First-principles data

We ran harmonic transition-state theory on RPBE//rev-vdW-DF2 on the SiH2I–I bond-breaking step SiH2I2* → SiH2I* + I* on Si-terminated CoSi2(111) with 1.3 iPr-amd nm⁻² preadsorbed (1.49 nm² cell, iPr-amd: N,N'-diisopropylacetamidinate) (remark: the reactant is unbound in this method, so this means little) and found that its log10 k_fwd (s⁻¹) at 200 °C is -3.3, its log10 k_fwd (s⁻¹) at 300 °C is -0.6 and its log10 k_fwd (s⁻¹) at 400 °C is 1.2.

We ran harmonic transition-state theory on RPBE//rev-vdW-DF2 on the reaction (CH3)2NNH2* → N(CH3)2* + NH2* on Ru(0001) precovered with 2.9 tmm per nm² (1.02 nm² cell, tmm: trimethylenemethane) (remark: may be too fast, as any rise to the separated fragments isn't counted; the reactant is unbound in this method, so this means little) and found that its log10 k_fwd (s⁻¹) at 200 °C is 4.4, its log10 k_fwd (s⁻¹) at 300 °C is 5.8 and its log10 k_fwd (s⁻¹) at 400 °C is 6.8.

When the reaction Ir(EtCp)(CO)2* + O* → Ir(EtCp)(CO)* + CO2* on Ir(111) is calculated with harmonic transition-state theory on optB88-vdW//rev-vdW-DF2 (remark: the same calculation in rev-vdW-DF2 missed its lab check on barriers; an adsorbate's ring lies on the surface, and has nearly left its metal; only an estimate, as no saddle converged), the log10 of the forward rate coefficient in s⁻¹ per surface site at 200 °C, for unit coverages of the reactants is 7.2, the log10 of the forward rate coefficient in s⁻¹ per surface site at 300 °C, for unit coverages of the reactants is 8.4 and the log10 of the forward rate coefficient in s⁻¹ per surface site at 400 °C, for unit coverages of the reactants is 9.3.

When the reaction Al(CH3)2Cl* + NiCl2* → Al(CH3)2Cl2* + NiCl* on Al-terminated NiAl(100) is calculated with harmonic transition-state theory on rev-vdW-DF2 (remark: this method missed its lab check on barriers; only an estimate, as no saddle converged; further bonds break past the saddle), the log10 of the forward rate coefficient in s⁻¹ per surface site at 200 °C, for unit coverages of the reactants is 9.7, the log10 of the forward rate coefficient in s⁻¹ per surface site at 300 °C, for unit coverages of the reactants is 10.2, the log10 of the forward rate coefficient in s⁻¹ per surface site at 400 °C, for unit coverages of the reactants is 10.6 and the lg(k_rev/s⁻¹) at 300 °C, site-normalised, unit coverages is 12.7.

When the reaction Al(N(CH3)2)3* + ZrI4* → Al(N(CH3)2)3I* + ZrI3* on Al-terminated D023-ZrAl3(110) is calculated with harmonic transition-state theory on rev-vdW-DF2 (remark: this method missed its lab check on barriers; a lower path, on which other bonds change too, may exist), the log10 of the forward rate coefficient in s⁻¹ per surface site at 200 °C, for unit coverages of the reactants is -3.7, the log10 of the forward rate coefficient in s⁻¹ per surface site at 300 °C, for unit coverages of the reactants is -0.8, the log10 of the forward rate coefficient in s⁻¹ per surface site at 400 °C, for unit coverages of the reactants is 1.2 and the lg(k_rev/s⁻¹) at 300 °C, site-normalised, unit coverages is 5.6.

When the reaction Rh(EtCp)(chd)* → Rh(cyclo[C(CHCH3)CHCHCHCH])(chd)* + H* on Rh(211) precovered with 7.3 CO per nm² (1.78 nm² cell, chd: 1,3-cyclohexadiene) is calculated with harmonic transition-state theory on RPBE//rev-vdW-DF2 (remark: may be too fast, as any rise to the separated fragments isn't counted; the reactant is unbound in this method, so this means little), the log10 k_fwd (s⁻¹) at 200 °C is 1.9, the log10 k_fwd (s⁻¹) at 300 °C is 3.8 and the log10 k_fwd (s⁻¹) at 400 °C is 5.0.

We ran harmonic transition-state theory on rev-vdW-DF2 on *MoO2I2 → *MoOI2 + *O on NH*-precovered Mo(321), 12.6 NH* nm⁻² (surface cell area 1.11 nm²) (remark: this method missed its lab check on clean surfaces' barriers; it may split as it lands; the barrier may be too high, as the path starts above the reactants' lowest state; the layer rearranges into a higher form than its reference, and a lower one may exist; may be too fast, as any rise to the separated fragments isn't counted) and found that its log10 k_fwd (s⁻¹) at 200 °C is 1.0, its log10 k_fwd (s⁻¹) at 300 °C is 2.9 and its log10 k_fwd (s⁻¹) at 400 °C is 4.3.

When the reaction Ni(CH2CHCH2)(Cp)* → Ni(CH2CHCH2)* + (Cp)* on Ni-terminated δ-Ni2Si(100) (axes b < a < c) precovered with 22.9 Ni per nm² (surface cell area 1.05 nm²) is calculated with harmonic transition-state theory on rev-vdW-DF2 (remark: this method missed its lab check on clean surfaces' barriers; an adsorbate's ring lies on the surface, and has nearly left its metal; an adsorbed state may be short-lived; the program warned about an electronic state; may be too fast, as any rise to the separated fragments isn't counted), the log10 k_fwd (s⁻¹) at 200 °C is 9.5, the log10 k_fwd (s⁻¹) at 300 °C is 10.0 and the log10 k_fwd (s⁻¹) at 400 °C is 10.3.

We ran harmonic transition-state theory on rev-vdW-DF2 on the reaction Cu(hfac)(vtms)* + H* → Cu(vtms)* + Hhfac* on Al/Cu-terminated η2-CuAl(001) (axes b < c < a) (Hhfac: hexafluoroacetylacetone (enol), hfac: hexafluoroacetylacetonate, vtms: vinyltrimethylsilane, SiC5H12) (remark: this method missed its lab check on barriers; the saddle is only one stage's, and another may be higher; DFT didn't follow the whole path) and found that its log10 of the forward rate coefficient in s⁻¹ per surface site at 200 °C, for unit coverages of the reactants is -2.0, its log10 of the forward rate coefficient in s⁻¹ per surface site at 300 °C, for unit coverages of the reactants is 0.6, its log10 of the forward rate coefficient in s⁻¹ per surface site at 400 °C, for unit coverages of the reactants is 2.4 and its lg(k_rev/s⁻¹) at 300 °C, site-normalised, unit coverages is 1.4.

We ran harmonic transition-state theory on r²SCAN+rVV10//rev-vdW-DF2 on the decomposition of chemisorbed or physisorbed Si3H8 to surface-bound SiH3SiH2SiH2 and H on Si/Ti-terminated Ti5Si3(0001) (remark: the same calculation in rev-vdW-DF2 missed its lab check on barriers; run without spin, with rev-vdW-DF2's change with spin added; the program warned about an electronic state; it probably has a faster way to split) and found that its log10 k_fwd (s⁻¹) at 200 °C is 9.3, its log10 k_fwd (s⁻¹) at 300 °C is 9.8, its log10 k_fwd (s⁻¹) at 400 °C is 10.2 and its log10 γ at 300 °C, γ = reaction probability per gas-surface collision is 0.0.

We ran harmonic transition-state theory on r²SCAN+rVV10//rev-vdW-DF2 on the reaction Ti(N(CH3)2)3(Cp)* → Ti(CH3NCH2)(N(CH3)2)2(Cp)* + H* on Si-terminated C54-TiSi2(111) precovered with 4.4 I per nm² (surface cell area 1.82 nm²) (remark: the same calculation in rev-vdW-DF2 missed its lab check on clean surfaces' barriers; may be too fast, as any rise to the separated fragments isn't counted) and found that its log10 k_fwd (s⁻¹) at 200 °C is 4.4, its log10 k_fwd (s⁻¹) at 300 °C is 5.6, its log10 k_fwd (s⁻¹) at 400 °C is 6.4 and its log10 of the reactive sticking coefficient at 300 °C, neglecting site blocking by the layer is -7.8.

We ran harmonic transition-state theory on rev-vdW-DF2 on the reaction Ni(tmeda)Cl2* → Ni(tmeda)Cl* + Cl* on Al-terminated Ni2Al3(10-11) (tmeda: tetramethylethylenediamine) (remark: this method missed its lab check on barriers; it probably has a faster way to split) and found that its log10 k_fwd (s⁻¹) at 200 °C is 12.2, its log10 k_fwd (s⁻¹) at 300 °C is 12.2, its log10 k_fwd (s⁻¹) at 400 °C is 12.2, its lg(k_rev/s⁻¹) at 300 °C, site-normalised, unit coverages is 6.8 and its log10 γ at 300 °C, γ = reaction probability per gas-surface collision is 0.0.

When SiHCl3(ad) → SiCl3(ad) + H(ad) on Co/Si-terminated CoSi(100) precovered with 20.5 × 10¹⁴ Co atoms/cm² (surface cell area 1.17 nm²) is calculated with harmonic transition-state theory on r²SCAN+rVV10//rev-vdW-DF2 (remark: the same calculation in rev-vdW-DF2 missed its lab check on clean surfaces' barriers; the energy of spin polarization is rev-vdW-DF2's; it may split as it lands; the path may rise further; only an estimate, as no saddle converged; the slab's lower magnetic state isn't used; may be too fast, as any rise to the separated fragments isn't counted; further bonds break past the saddle), the log10 k_fwd (s⁻¹) at 200 °C is 10.2, the log10 k_fwd (s⁻¹) at 300 °C is 10.5 and the log10 k_fwd (s⁻¹) at 400 °C is 10.7.

We ran harmonic transition-state theory on RPBE//rev-vdW-DF2 on cleavage of SiH2Cl2* into SiH2Cl* + Cl* on a Mo3Si(110) slab terminated by Si and pre-covered by 3.7 PF3 per nm² (surface cell area 1.35 nm²) (remark: the layer rearranges into a higher form than its reference, and a lower one may exist; an adsorbed state may be short-lived; the reactant is unbound in this method, so this means little) and found that its log10 k_fwd (s⁻¹) at 200 °C is 4.6, its log10 k_fwd (s⁻¹) at 300 °C is 6.0 and its log10 k_fwd (s⁻¹) at 400 °C is 7.1.

When the reaction Ni(dmap)2* → Ni(CH3N(CH3)CH2C(CH3)O)(dmap)* + H* on Ni/Si-terminated NiSi(111) precovered with 2.6 N(CH3)2 per nm² (1.54 nm² cell, dmap: 1-dimethylamino-2-propoxide) is calculated with harmonic transition-state theory on rev-vdW-DF2 (remark: this method missed its lab check on clean surfaces' barriers; the layer rearranges into a higher form than its reference, and a lower one may exist; a lower path, on which other bonds change too, may exist; may be too fast, as any rise to the separated fragments isn't counted), the log10 k_fwd (s⁻¹) at 200 °C is -8.1, the log10 k_fwd (s⁻¹) at 300 °C is -4.3 and the log10 k_fwd (s⁻¹) at 400 °C is -1.7.